Computed values

## SiGe5N8 in Pm, C substituting for N (site 1 of 8), 1 in 16
MACE-MPA-0+D3(BJ) (machine-learned potential) results
substitutional energy: 2.68 eV

## cadmium gallate spinel, neutral cadmium-site vacancy (V_Cd), supercell of 28 atoms
DFT (PBEsol) results
total spin magnetic moment of the cell: 1.999 μB
largest single-site spin moment (m_max): 0.376 μB

## silver (Ag), (0001)-oriented slab, thickness: approx. 14 Å
r2SCAN meta-GGA results
mean density of states in a window of roughly ±0.2 eV centred on E_F: 0.290 states/eV per atom

## osbornite (titanium nitride)
DFT (PBEsol) results
mean density of states in a window of roughly ±0.2 eV centred on E_F: 0.403 states/eV per atom
mean Fermi velocity ⟨v_F⟩: 7.327 10⁵ m/s

## MnFeCo2 in Imm2, orthorhombic
MEAM (force field) results
VRH shear modulus G: 52.36 GPa
E_VRH: 144.0 GPa
Poisson's ratio (Hill): 0.375
longitudinal wave speed c_L in a polycrystal: 5.625 km/s
transverse wave speed c_T in a polycrystalline solid: 2.515 km/s
elastic Debye temperature θ_D: 374.6 K

## ordered Ta0.5Nb0.5C(11-20) surface in R-3m, rhombohedral, 6.3 Å slab
r2SCAN meta-GGA results
mean NN distance: 2.111 angstrom
distance between the top and bottom atomic planes of the slab: 4.713 angstrom
shortest interatomic distance: 2.066 angstrom

## ordered HfTe0.5Se1.5 in P-3m1, trigonal, 2D slab, 1-layer
r2SCAN+rVV10 results
electron affinity χ: 5.07 eV

## Bi2Te2S, neutral tellurium-site vacancy (V_Te) in a sheet, supercell of 35 atoms
r2SCAN meta-GGA results
electron affinity χ: 4.39 eV